Computed values

At the SevenNet-l3i5 (machine-learned potential) level, As$_{Ga}^{0}$ in GaAl$_3$As$_3$Sb [Pmm2, orthorhombic] (pure-element reservoirs, 32-atom supercell) shows a formation energy E$_f$ of 1.2 eV.
At the SCAN level, Au$_{Bi}^{0}$ in Mg$_6$AuBi$_2$ [P$\bar{6}$2m, hexagonal] (pure-element reservoirs, 27-atom supercell) (remark: doubtful: it includes the strain energy of another functional's geometry) shows a formation energy E$_f$ of -0.6 eV.